Calculated properties

Within HSE06 with spin–orbit coupling, hole transport in Ge2As2Te5 (P-3m1) is found to have a Seebeck coefficient at 300 K (doping 1e+18 per cm³) of 488 μV/K, a Seebeck coefficient at 300 K (doping 1e+19 per cm³) of 301 μV/K, a Seebeck coefficient at 300 K (doping 1e+20 per cm³) of 157 μV/K and a Seebeck coefficient at 300 K (doping 1e+21 per cm³) of 44 μV/K.
MnCuAg2O4 (P2/m) (at 600 K) was studied in r2SCAN+U, where its lattice thermal conductivity within one 100 nm grain (a) equals 2.5 W/(m K), its lattice thermal conductivity within one 100 nm grain (b) equals 7.7 W/(m K) and its lattice thermal conductivity within one 100 nm grain (c) equals 4.6 W/(m K).
V2Ni2BaO8 (R-3) (at 300 K) was studied in r2SCAN+U, where its frequency below which heat is carried (50%) equals 57 cm-1 and its frequency below which heat is carried (90%) equals 215 cm-1.
Within r2SCAN with spin–orbit coupling, CB electrons in Ba3Te4O11 (P-1) is found to have a Seebeck coefficient at 300 K (doping 1e+18 per cm³) of -626 μV/K, a Seebeck coefficient at 300 K (doping 1e+19 per cm³) of -428 μV/K, a Seebeck coefficient at 300 K (doping 1e+20 per cm³) of -232 μV/K and a Seebeck coefficient at 300 K (doping 1e+21 per cm³) of -46 μV/K.
Within r2SCAN with spin–orbit coupling, CB electrons in PbO2 (C2/m) (remark: The undoped crystal's own electrons and holes change the coefficient by 10 μV/K or more up to 10¹⁸ per cm³ at 300 K, up to 10¹⁹ at 600 K and up to 10¹⁹ at 900 K, and the second set's often at heavier doping and lower temperature too. Those values hang on the gap, and on giving electrons and holes the same relaxation time. r2SCAN usually makes a gap too narrow. HSE06 gives these bands a gap of 0.77 eV) is found to have a Seebeck coefficient at 300 K (doping 1e+18 per cm³) of -163 μV/K, a Seebeck coefficient at 300 K (doping 1e+19 per cm³) of -122 μV/K and a Seebeck coefficient at 300 K (doping 1e+20 per cm³) of -32 μV/K.
Ba5P4 (Cmce) was studied in r2SCAN+rVV10 and r2SCAN, where its strongest Raman line equals 70 cm-1, its strongest Raman line percent of area equals 44, its strongest Raman line efficiency equals 3400 ×10⁻⁹ per cm per sr, its total Raman efficiency equals 7700 ×10⁻⁹ per cm per sr and its mean electronic permittivity equals 8.30.
Within r2SCAN with spin–orbit coupling, hole transport in C6H3Li2N3O7 (P2_1) (remark: The holes are so heavy that they may hop rather than move in bands, which the calculation assumes) is found to have a Seebeck coefficient at 900 K (doping 1e+18 per cm³) of 784 μV/K, a Seebeck coefficient at 900 K (doping 1e+19 per cm³) of 586 μV/K, a Seebeck coefficient at 900 K (doping 1e+20 per cm³) of 386 μV/K and a Seebeck coefficient at 900 K (doping 1e+21 per cm³) of 180 μV/K.
half-Heusler NiDySb was studied in r²SCAN (remark: without LO-TO splitting), where its top optical phonon equals 174 cm⁻¹.